Calculated properties

Compound & Space group & System & Functional & Electron work function [eV] \\
\hline
orthorhombic TaAsTe & Immm & (100)-oriented surface, 3.6 Å slab & MGGAC & 4.32 \\
rhombohedral Ca$_{4}$Pt$_{2}$Pd & R$\bar{3}$m & (10$\bar{1}$1)-oriented surface, 8.3 Å slab & MS1 & 2.42 \\
monoclinic Nb$_{2}$WMo$_{2}$S$_{10}$ & Cm & freestanding sheet, N = 2 layers & OFR2 & 5.82 \\
DyCu2Si2 & I4/mmm & (100) slab, film thickness 3.9 Å & PBEsol & 4.09 \\
tetragonal Ru$_{2}$IrSi$_{3}$ & P4/mmm & (110)-oriented surface, 6.3 Å slab & r2SCAN & 4.90 \\
tetragonal CaMg$_{5}$Y$_{4}$ & P4/mmm & (101)-oriented surface, 11.1 Å slab & LDA & 2.47 \\
orthorhombic HfZr$_{2}$Rh$_{2}$NiAl$_{3}$ & Amm2 & (010)-oriented surface, 6.1 Å slab & r2SCAN & 3.64 \\
tetragonal Ti$_{2}$Mo & I4/mmm & (001)-oriented surface, 9.4 Å slab & PBEsol & 3.53 \\
tetragonal CaTiIr$_{2}$Ge & I$\bar{4}$m2 & (100)-oriented surface, 6.0 Å slab & HSE12s & 3.71 \\
tetragonal TaWAu & P4/nmm & (100)-oriented surface, 8.2 Å slab & SCAN+rVV10 & 4.39 \\
orthorhombic MgRuGa & Amm2 & (100)-oriented surface, 14.7 Å slab & HSE06 & 4.14 \\
Co2PtNi3Al6 & - & (100) film, about 12 Å thick ({102} on the underlying tetragonal axes), with Cu for the outermost Co & PBEsol & 4.71 \\